NaLiMgSiTe4 (space group Pc) was studied in derived from HSE06, and from the study of doping limits (r2SCAN, against HSE06's band edges), where its width of the Fermi-level window between the doping limits equals 0.48 eV.
Al2CO (aluminum monoxycarbide) (space group Pna2_1) was studied in derived from HSE06, and from the study of doping limits (r2SCAN, against HSE06's band edges), where its width of the Fermi-level window between the doping limits equals 1.85 eV.